Simulation summary

BLYP gives the Ni-Pb compound Ni7Pb in P-6m2 a magnetization M of 0.31 μB per atom. PBEsol+D3 gives CBrN in R3m an electron band mass of 1.10 m_e. DFT-LDA predicts that MnGa2Al6 in P-62m (remark: doubtful) has an electronic DOS in a window of about ±0.2 eV centered on the Fermi energy of 0.313 states/eV per atom. PET-OMAD-S (machine-learned potential) gives MoNbAs3 in C2/m (-1.6% biaxial strain in the (100) plane) an elastic strain energy of 5.900 meV atom⁻¹ and a mean in-plane stress σ∥ (positive = tensile) of -3.521 GPa. MACE-MPA-0 (machine-learned potential) predicts that NbSi4C5 in R3m has a formation energy of -0.14 eV atom⁻¹. DFT (r2SCAN) predicts that ThSF2 in Pmmn has a vt (polycrystal) of 2.571 km/s and an elastic-constant Debye temperature TD of 338.6 K. rev-vdW-DF2 gives ZnCl2 (zinc chloride) in R-3m a bulk modulus K of 28 GPa. In the lab, ZnCl2 (distorted CdI2 type) shows a bulk modulus of 45 GPa (high-pressure form). HSE06+D3 predicts that La2In2O4I3Br in I4mm has a crystal density of 5.893 g/cm^3, an average nearest-neighbor distance ⟨dNN⟩ of 2.615 Å, an a-axis lattice constant of 5.613 Å, a unit cell dimension c of 18.46 Å and an avg. NN distance at the In site (4 neighbors) of 2.202 Å. GW (G0W0 from PBEsol) predicts that Mg2Ti2Ir2InAl in P-4m2 has a strong optical absorption onset E_onset at 10 μm⁻¹ of 1.685 eV, a reflectivity R(λ = 589 nm) of 56.44 %, a 589 nm refractive index of 6.137, a k (589 nm) of 2.326, a 193 nm refractive index of 1.485 and a k (193 nm) of 2.418. N12 predicts that VO (vanadium oxide) in R-3m (C2/m starting geometry) has a formation energy of -1.68 eV atom⁻¹. When VO (face-centred cubic, Fm-3m) is measured, the formation enthalpy is -431.8 kJ/mol (298 K). r²SCAN+SOC gives the Hf-Ta-W compound HfTa2W8 in C2/m an electronic DOS in a window of about ±0.4 eV centered on the Fermi energy of 0.499 states/eV per atom. DFT (r2SCAN) predicts that In4Ga3P6Sb in R3m has an a-axis lattice constant of 4.110 Å, a unit cell dimension c of 70.63 Å, a crystal density of 4.706 g/cm^3 and an average nearest-neighbor distance ⟨dNN⟩ of 2.473 Å.